Computed values

single Co atom on freestanding graphene with a V3 defect | rev-vdW-DF2 on r²SCAN+rVV10 geometries (remark: not checked against measurements; leaving the opening costs more) | through-sheet diffusion barrier from where the atom lands 0.00 eV
(Lu, Ta)-codoped t-HfO2 (P42/nmc) with dopants on 3.12% and 3.12% of cation sites, respectively, stress-free, Hf30LuTaO64 SQS supercell, one configuration | r²SCAN+rVV10 (remark: not checked against measurements; the cell is held, and may deform if free) | average high-frequency dielectric constant ε∞ 4.77
amorphous Zr2Al2O7, reaction Al-O + H2O → Al-OH + H-O of one molecule with one Al-O bond, at one 1.81 Å bond picked as typical, with the attacked Al bonded to 5 O, and the leaving O to 1 Al and 2 Zr at angles of 112° and 133° to the bond | PBE0-D3(BJ) on r²SCAN+rVV10 geometries (remark: a learned potential made the glass; the attacked bond doesn't fully break) | calculated supercell band gap at Γ in the product state 5.79 eV
InGaZnO4 with an amorphous structure, O atom (bonded to 1 In, 1 Ga and 2 Zn at 1.83 to 2.28 Å), pristine structure from quench run 2 | LAK on r²SCAN geometries (remark: such values missed their lab check; a learned potential made the glass) | ¹⁷O NMR quadrupolar coupling parameter C_Q 1.87 MHz
amorphous Al2O3 with 7.2 OH per nm², reaction O-H* + MoF6 → O-MoF5* + HF at a full inhibitor layer of (dimethylamino)trimethylsilane (bound by SiMe3(NMe2) + H* → SiC3H9* + C2H7N; 2.7 per nm²), less one molecule per cell,, 1.11 nm² cell, gas at 10 Pa | transition-state theory on rev-vdW-DF2//r²SCAN+rVV10 (remark: not checked against measurements; one patch of a glass that a learned potential made; the slab has a lower form; with estimated vibrations) | log10 of the net rate per site in s⁻¹ at 250 °C, ignoring competing reactions 0.1 | log10 of the net rate per site in s⁻¹ at 400 °C, ignoring competing reactions -0.1 | log10 of the net rate per site in s⁻¹ at 550 °C, ignoring competing reactions -0.2
Si_3≡Si• defect near the interface of the Al-doped HfO2/SiO2/Si(001) stack, depth 0.7 Å in the Si, upper (001) face against SiO2, interface 1 | HSE06 hybrid DFT (remark: one site in one model; this method failed its lab check) | vertical CTL (+1 → 0) referenced to the Si VBM 0.32 eV | E_rel (q: +1 → 0, after the vertical transition) 0.30 eV | offset ΔQ of the potential energy minima in the configuration coordinate diagram, +1/0 2.7 amu^½ Å
transition state of the gas-phase reaction Ru(C2H5)Cp(CO)2 + cyclo[OSiH2OSiH2OSiH2] → Ru(OSiH2OSiH2OSiH2CH2CH3)Cp(CO)2, singlet path; second reactant: a molecular model of a siloxane ring of three Si; surface modeled: silica | ωB97X-D3(BJ) | absolute frequency of the imaginary mode 166 cm⁻¹ | overall charge on the first reactant's atoms by Hirshfeld (stockholder) partitioning 0.52 e
gas-phase ion-pair formation e⁻ + TiMeF3 → TiMeF2⁺ + F⁻ + e⁻ | r²SCAN-D4//ωB97X-D3(BJ) (remark: not checked against measurements) | thermochemical threshold Eth(0 K) 11.07 eV